Calculated properties

I4/mmm K2HgO2(001) on P-4m2 CdZnTe2(001) [zincblende (100)] by r²SCAN+rVV10 with HSE06 band edges => valence band discontinuity ΔEv (positive if higher in K2HgO2) -0.91 eV, conduction band discontinuity ΔEc (positive if higher in K2HgO2) 0.85 eV
RuS2(100) (Pa-3)/Si3Ge(110) (P-4m2) [diamond structure (100)] interface by r²SCAN+rVV10 with HSE06 band edges => valence band discontinuity ΔEv (positive if higher in RuS2) -0.89 eV, conduction band discontinuity ΔEc (positive if higher in RuS2) 0.03 eV
CaWO4(001) (I41/a)/Ba3SiO5(001) (I4/mcm) interface by r²SCAN+rVV10 with HSE06 band edges => valence band discontinuity ΔEv (positive if higher in CaWO4) -2.85 eV, conduction band discontinuity ΔEc (positive if higher in CaWO4) -2.21 eV
CdS(100) (F-43m)/ZnSnAs2(100) (I-42d) interface, fit 2 by r²SCAN+rVV10 with HSE06 band edges (remark: not checked against measurements) => valence band discontinuity ΔEv (positive if higher in CdS) -1.20 eV, conduction band discontinuity ΔEc (positive if higher in CdS) 0.27 eV
CdO(100) (Fm-3m)/SnSe2(0001) (P-3m1) interface by r²SCAN+rVV10 with HSE06 band edges => valence band discontinuity ΔEv (positive if higher in CdO) 0.26 eV, conduction band discontinuity ΔEc (positive if higher in CdO) -0.13 eV
AlInN2(010) (Pmc21) [wurtzite (10-10)]/TaBO4(100) (I41/amd) interface by r²SCAN+rVV10 with HSE06 band edges => valence band discontinuity ΔEv (positive if higher in AlInN2) 1.78 eV, conduction band discontinuity ΔEc (positive if higher in AlInN2) -1.00 eV
SiC(100) (F-43m)/Cu2CdSiTe4(001) (I-42m) interface by r²SCAN+rVV10 with HSE06 band edges => valence band discontinuity ΔEv (positive if higher in SiC) -0.76 eV, conduction band discontinuity ΔEc (positive if higher in SiC) 0.33 eV
LaAlO3(11-20) (R-3c)/Li2Se(110) (Fm-3m) interface by r²SCAN+rVV10 with HSE06 band edges => valence band discontinuity ΔEv (positive if higher in LaAlO3) -2.08 eV, conduction band discontinuity ΔEc (positive if higher in LaAlO3) -0.51 eV
Bi2GeO5(100) (Cmc21)/Ba3SiO5(110) (I4/mcm) interface by r²SCAN+rVV10 with HSE06 band edges => valence band discontinuity ΔEv (positive if higher in Bi2GeO5) -0.25 eV
AgInSe2(110) (I-42d)/AlInAs2(100) (P-4m2) [zincblende (110)] interface by r²SCAN+rVV10 (remark: not checked against measurements) => valence band discontinuity ΔEv (positive if higher in AgInSe2) -0.38 eV, conduction band discontinuity ΔEc (positive if higher in AgInSe2) -1.16 eV
InGaAs2(112) (P-4m2) [zincblende (110)]/SrBiO3(010) (P21/c) interface by r²SCAN+rVV10 with HSE06 band edges => valence band discontinuity ΔEv (positive if higher in InGaAs2) 0.74 eV, conduction band discontinuity ΔEc (positive if higher in InGaAs2) 0.21 eV
ZrO2(110) (Fm-3m)/Mg3BN3(10-10) (P63/mmc) interface by r²SCAN+rVV10 with HSE06 band edges => valence band discontinuity ΔEv (positive if higher in ZrO2) -1.85 eV, conduction band discontinuity ΔEc (positive if higher in ZrO2) 0.56 eV
R-3c Fe2O3(01-12) on Pnma GdScO3(110) by r²SCAN+rVV10 with HSE06 band edges (remark: 4f levels left out) => valence band discontinuity ΔEv (positive if higher in Fe2O3) 0.06 eV, conduction band discontinuity ΔEc (positive if higher in Fe2O3) -2.78 eV
R-3m RbNdSe2(0001) on I41/amd Mg2NF(101) by r²SCAN+rVV10 with HSE06 band edges (remark: 4f levels left out) => valence band discontinuity ΔEv (positive if higher in RbNdSe2) 1.93 eV, conduction band discontinuity ΔEc (positive if higher in RbNdSe2) 0.77 eV
C2/m Ga2O3(100) on P42/mnm SnO2(101) by HSE06 (remark: this method missed its lab check) => valence band discontinuity ΔEv (positive if higher in Ga2O3) 0.11 eV
La3TaO7(001) (Cmcm)/La2Zr2O7(110) (Fd-3m) interface by r²SCAN+rVV10 with HSE06 band edges => valence band discontinuity ΔEv (positive if higher in La3TaO7) 0.57 eV, conduction band discontinuity ΔEc (positive if higher in La3TaO7) -0.05 eV